DFT-PBEsol predicts that the Pb_Si defect in zinc blende GeSi (ordered structure, neutral charge state) has an onsite force constant Φii of the lead atom along any direction of 10.7 eV/Å².
DFT-HSE06 predicts that the Pb_Si defect in 4H-SiC (4H polytype, Si(h) site, q = 0) (remark: from a small supercell, whose images affect the defect strongly) has a minimum principal value of the onsite force-constant tensor Φii of the lead atom of 24.1 eV/Å², an intermediate principal on-site spring constant k_mid of lead of 24.8 eV/Å² and a Pb self-force constant along the stiffest principal axis of 24.8 eV/Å².
DFT-PBEsol gives the Pb_Al defect in α-Al₂O₃ (in the q = +1 charge state) a minimum principal value of the onsite force-constant tensor Φii of the lead atom of 23.6 eV/Å², an intermediate principal on-site spring constant k_mid of lead of 34.7 eV/Å² and a Pb self-force constant along the stiffest principal axis of 34.7 eV/Å².
DFT-r2SCAN predicts that the Pb_Al defect in AlN (in the q = +1 charge state) has a minimum principal value of the onsite force-constant tensor Φii of the lead atom of 22.7 eV/Å², an intermediate principal on-site spring constant k_mid of lead of 24.9 eV/Å² and a Pb self-force constant along the stiffest principal axis of 24.9 eV/Å².